| compound | case | functional | remark | adsorption energy with surface reaction, referenced to the gas-phase molecule (exothermic negative) [eV] |
|---|---|---|---|---|
| NiCp2 adsorbed on Si(100)-(2×1), with one H on each dimer atom | coverage 0.85 per nm², reacted: 2 of its C on 1 Si, inserted into a surface bond, and in the adsorbate 2 Ni-C bonds opened, and in the surface 1 Si-Si bond opened | r2SCAN+rVV10 | not checked against measurements; other products may be lower | -0.82 |